With r2SCAN+D4, we obtain for a neutral F interstitial in CuSiF6 (P-1) (32-atom cell) a theoretical widest gap near the Fermi level of 4.684 eV and a theoretical gap between filled and empty levels of 0.054 eV.
Calculations on the (001) surface of CsAuSe3 (C2/c) (10.6 Å film) with HSE06 yield an ionization potential of 5.47 eV.
With rVV10, we obtain for SnZnSSe (P3m1) a hole mass (harmonic mean over directions) of 0.373 m_e, a shear modulus (Hill average) of 14.07 GPa, a Young's modulus (Hill average) of 36.27 GPa, an elastic constant C11 of 78.65 GPa and an elastic constant C12 of 28.07 GPa.
Calculations on the (1 1 0) facet of Ti$_4$RhAg (P4/mmm) (8.5 Å film) with r2SCAN+rVV10 yield a work function of 4.13 eV.
With LDA, we obtain for the (0 0 1) facet of Sc$_2$Hf$_2$N$_3$ (C2/m) (10.8 Å film) a work function of 2.40 eV.
With AM05, we obtain for Mg$_3$CdZn$_4$O$_8$ (C2) a theoretical widest gap near the Fermi level of 1.655 eV and a theoretical gap between filled and empty levels of 1.655 eV.
With HSE06, we obtain for La$_2$ZnCrO$_6$ (R$\bar{3}$) a theoretical gap between filled and empty levels of 2.496 eV and a largest spin moment on one atom of 1.968 μB.
With r2SCAN, we obtain for Mn$_2$Fe$_3$Al$_3$ (Immm) a volume of 11.2 Å³ per atom.
With rev-vdW-DF2, we obtain for the (0 0 1) facet of LaRhSn$_2$ (Cmcm) (4.6 Å film) a theoretical band gap of 0.00 eV.
Calculations on the neutral $\mathrm{V_{Pt}}$ defect (next to 10 Pt and 2 Sc) in ScPt$_7$ (Fm$\bar{3}$m) (32-atom cell) with r2SCAN yield a mean outward shift of the defect site's first shell of neighbours of -0.063 Å and a largest shift of a host atom of 0.120 Å.
Calculations on GdFe$_2$B$_2$ (I4/mmm) with HSE06 yield a density of states within about 0.2 eV of the Fermi level of 0.312 states/eV per atom, a spin polarisation near the Fermi level of -28.08 % and a largest spin moment on one atom of 7.088 μB.
With LDA, we obtain for Ti$_4$Pd$_2$SiGe$_3$ (Amm2) a volume of 14.9 Å³ per atom.
Calculations on PdNi$_3$Se$_6$ (R3) with TM yield a density of states within about 0.4 eV of the Fermi level of 0.579 states/eV per atom.
Calculations on 1T-VS$_2$ with rVV10 yield a net magnetic moment of 0.20 μB per atom.
Calculations on Au$_2$CuAg$_3$In$_8$ (P1) with HSE06 yield a density of states within about 0.4 eV of the Fermi level of 0.333 states/eV per atom.
Calculations on the $\mathrm{As_{Ge}}$ defect (site 3 of 3) in Sr$_4$SiGe$_3$ (Pmm2) (1 in 12) with HSE06 yield a density of states within about 0.4 eV of the Fermi level of 0.339 states/eV per atom.
Calculations on the (1 0 0) facet of NiIn$_2$ (Fddd) (7.9 Å film) with r2SCAN yield a mean distance to the nearest neighbour of 2.569 Å, a distance between the film's outermost nuclei of 6.565 Å and a shortest distance between two atoms of 2.489 Å.
With HISS, we obtain for a (100)-oriented slab of ScNiC$_2$ (about 8 Å thick) a work function of 3.67 eV.
Calculations on CaCu$_2$O$_4$ (Pmna) with HSE06 yield a formation energy of -1.22 eV per atom.
With HSE06, we obtain for the $\mathrm{Sb_{Te}}$ defect in Ba$_2$Ag$_2$SeTeF$_2$ (P4mm) (1 in 4) a theoretical widest gap near the Fermi level of 1.462 eV, a theoretical gap between filled and empty levels of 0.000 eV and a largest spin moment on one atom of 0.349 μB.
Calculations on rock-salt PbTe (Fm$\bar{3}$m) with r2SCAN yield a bulk modulus of 42 GPa. When PbTe (Fm-3m) is measured, the bulk modulus is 39.8 GPa.
Calculations on the $\mathrm{Mg_{In}}$ defect in InSnBi (F$\bar{4}$3m) (1 in 8) with PET-OMat-S (machine-learned potential) yield a substitution energy of -0.03 eV.
Calculations on a 2D sheet of SbSeO (C2) (1 layer) with r2SCAN+D3(BJ) yield a theoretical smallest direct gap of 1.774 eV.
Calculations on the $\mathrm{Cl_{C}}$ defect (next to 3 Ti and 3 V) in Ti$_4$VAl$_2$C$_3$ (R$\bar{3}$m) (1 in 12) with r2SCAN yield a density of states within about 0.4 eV of the Fermi level of 0.432 states/eV per atom.